Calculated properties

Compound	Space group	Case	Functional	Remark	Substitution energy [eV]
orthorhombic magnesium germanium nitride	-	Bi dopant on a Ge site (BiGe), substitution level 1/8	PET-OMat-S (machine-learned potential)	-	3.9
La2BiO2	#139	Hf dopant on a Bi site (HfBi), substitution level 1/5	DFT-HSE06	doubtful: it includes the strain energy of another functional's geometry	3.1
L12 AuCu3	-	Ga dopant on a Cu site (GaCu), substitution level 1/24	DFT-r2SCAN	-	-0.2
TaB2 (tantalum diboride)	#164	Zn dopant on a Ta site (ZnTa), substitution level 1/18	r²SCAN+rVV10	-	2.7
Ca3Ni7Zn2	C2/m	Cu substituting for Zn, 1 in 6	r²SCAN+rVV10	-	0.5
thortveitite-type indium disilicate	-	Ag dopant on an In site (AgIn), substitution level 1/6	DFT-PBEsol	-	5.5
In2GaP3	#4	Zn dopant on a Ga site (ZnGa), substitution level 1/4	DFT-PBEsol	-	0.8
C54 TiSi2	Fddd	Cr substituting for Si, 1 in 24	DFT-r2SCAN	-	1.9
Ga2AsSb	Cm	Pb substituting for Ga (site 4 of 8), 1 in 24	PET-OMat-S (machine-learned potential)	-	1.2
HfPdCuIn	F-43m	Au substituting for Pd, 1 in 8	rev-vdW-DF2	doubtful: it includes the strain energy of another functional's geometry	0.4
LiNbO3-type ZnTiO3	R3c	Pd substituting for Ti, 1 in 8	DFT-r2SCAN	-	8.9
AgAlSe2O8	C2/m	Ta substituting for Se, 1 in 8	DFT-HSE06	doubtful: it includes the strain energy of another functional's geometry	-5.8
zinc-blende cadmium telluride	-	Ni dopant on a Cd site (NiCd), substitution level 1/16	DFT-r2SCAN	-	1.7
La2VIr4Si3	#115	Ga dopant on a Si site (Ga_Si) (5-fold site), substitution level 1/9	PET-OMat-S (machine-learned potential)	-	0.9
HfRhGe	P31m	Ga substituting for Ge (next to 3 Hf and 6 Rh), 1 in 9	DFT-HSE06	-	0.1
NiBiTe	P3m1	In substituting for Bi, 1 in 9	rev-vdW-DF2	-	0.0